DFT results

compound	space group	functional	remark	max. atomic moment [Bohr magnetons]	spontaneous magnetization [T]	energy advantage of parallel spin alignment over the best alternative arrangement [meV per magnetic atom]
B1 Gd1 O5 Si1	P2<sub>1</sub>/c, No. 14	r2SCAN	the magnetic order is undecided	6.87	0.00	-1
Cu1 Fe2 Se3	Pnma, No. 62	r2SCAN	-	3.31	0.00	-335